Simulation summary

With DFT (r2SCAN), we obtain for KRuO₃(101̄1) surface (#166) (slab thickness = 8.9 Å) a surface energy of 0.48 J/m². Calculations on the (101) surface of Ba3Mg2 (P4/mmm) (12.6 Å film) with hybrid DFT (HSE06) (remark: doubtful: it includes the strain energy of another functional's geometry) yield a surface energy of 0.45 J/m². With MACE-MPA-0 (machine-learned potential), we obtain for scheelite-type RbO₄I(0 0 1) surface (slab thickness = 12.9 Å) a surface energy of 0.13 J/m². Calculations on Fe₄Pt₃Ni(1 1 0) surface (#123) (slab thickness = 9.4 Å) with DFT (PBEsol) yield a surface energy of 2.49 J/m². With DFT (r2SCAN), we obtain for W₇Ni₆(101̄1) surface (#166) (slab thickness = 8.1 Å) a surface energy of 3.20 J/m². Calculations on Al₃PAs₂(1 0 0) surface (#5) (slab thickness = 5.9 Å) with MACE-MPA-0 (machine-learned potential) yield a surface energy of 0.73 J/m². Calculations on the (10-10) surface of Hf2Mn3Ge (P63/mmc) (8.5 Å film) with DFT (PBEsol) yield a surface energy of 2.76 J/m². Calculations on the (11-20) surface of Hf6AlN (R-3) (12.4 Å film) with mBEEF (remark: doubtful: it includes the strain energy of another functional's geometry) yield a surface energy of 2.02 J/m². With mBEEF, we obtain for V₂Mo₂C₃(0 0 1) surface (#12) (slab thickness = 5.1 Å) (remark: doubtful: it includes the strain energy of another functional's geometry) a surface energy of 2.26 J/m². With vdW-DF2, we obtain for Pb₃Sn₂STe₄(112̄0) surface (#160) (slab thickness = 6.7 Å) (remark: doubtful: it includes the strain energy of another functional's geometry) a surface energy of 0.39 J/m². Calculations on MnFe₅Ni₄(1 1 0) surface (#99) (slab thickness = 3.4 Å) with SevenNet-l3i5 (machine-learned potential) yield a surface energy of 1.50 J/m². With PET-OMAD-S (machine-learned potential), we obtain for Sn₃Sb₂As(1 1 0) surface (#139) (slab thickness = 12.0 Å) a surface energy of 0.24 J/m². Calculations on Ba₃Au₃Ag₂(0 1 0) surface (#63) (slab thickness = 11.6 Å) with DFT (LDA) (remark: doubtful: it includes the strain energy of another functional's geometry) yield a surface energy of 0.71 J/m². With hybrid DFT (HSE06), we obtain for the (110) surface of Nb3IrPt2 (P4/mmm) (6.0 Å film) (remark: doubtful: it includes the strain energy of another functional's geometry) a surface energy of 2.75 J/m². With DFT (LDA), we obtain for La₃Bi₂Te(112̄0) surface (#164) (slab thickness = 9.2 Å) (remark: doubtful: it includes the strain energy of another functional's geometry) a surface energy of 0.97 J/m². With PET-OMat-S (machine-learned potential), we obtain for RuPd₂NiGe₂(0 0 1) surface (#137) (slab thickness = 12.7 Å) a surface energy of 1.08 J/m². With DFT (r2SCAN), we obtain for the (100) surface of KNaCdSnS4 (I-4) (10.5 Å film) a surface energy of 0.37 J/m². Calculations on the (010) surface of TiNb2Mo3 (Cmm2) (4.5 Å film) with r2SCAN+D3(BJ)-ATM yield a surface energy of 2.80 J/m². With hybrid DFT (HSE06), we obtain for KHS(112̄0) surface (#160) (slab thickness = 12.3 Å) a surface energy of 0.20 J/m². Calculations on TaNb₂As(1 1 0) surface (#82) (slab thickness = 14.5 Å) with hybrid DFT (HSE06) (remark: doubtful: it includes the strain energy of another functional's geometry) yield a surface energy of 1.94 J/m². With DFT (r2SCAN), we obtain for BaLaAl₂Ge₂(112̄0) surface (#164) (slab thickness = 8.6 Å) a surface energy of 0.87 J/m². With MACE-MPA-0 (machine-learned potential), we obtain for LuSeO₃Cl(0 1 0) surface (#62) (slab thickness = 6.8 Å) a surface energy of 0.38 J/m². Calculations on VPt₈(1 1 0) surface (#139) (slab thickness = 17.6 Å) with r2SCAN+D3(BJ)-ATM+SOC (remark: doubtful: it includes the strain energy of another functional's geometry) yield a surface energy of 2.14 J/m². With vdW-DF3-opt1, we obtain for the (001) surface of BiF2Cl (Cmcm) (3.6 Å film) (remark: doubtful: it includes the strain energy of another functional's geometry) a surface energy of 0.41 J/m². Calculations on Ta₄W₄Mo₃(1 0 0) surface (#12) (slab thickness = 14.3 Å) with DFT (LDA) (remark: doubtful: it includes the strain energy of another functional's geometry) yield a surface energy of 3.77 J/m². With MACE-MPA-0 (machine-learned potential), we obtain for CuInSn(1 0 0) surface (#129) (slab thickness = 4.5 Å) a surface energy of 0.50 J/m². Calculations on the (10-10) surface of NbCoP (P-62m) (20.8 Å film) with DFT (r2SCAN) yield a surface energy of 2.68 J/m². With DFT (PBEsol), we obtain for LaPtBi(112̄0) surface (#186) (slab thickness = 7.1 Å) a surface energy of 1.04 J/m². Calculations on the (101) surface of L10 VIr (P4/mmm) (8.7 Å film) with hybrid DFT (HSE06) (remark: doubtful: it includes the strain energy of another functional's geometry) yield a surface energy of 2.36 J/m². Calculations on La₃Co₂Ga₃(0 1 0) surface (#12) (slab thickness = 8.7 Å) with DFT (r2SCAN) yield a surface energy of 1.35 J/m². Calculations on Sc₄HfRu(1 1 0) surface (#123) (slab thickness = 9.0 Å) with MS-B86bl (remark: doubtful: it includes the strain energy of another functional's geometry) yield a surface energy of 1.41 J/m². With rev-vdW-DF2, we obtain for Y₃Rh₂PdIn₃(101̄0) surface (#189) (slab thickness = 12.9 Å) (remark: doubtful: it includes the strain energy of another functional's geometry) a surface energy of 1.43 J/m².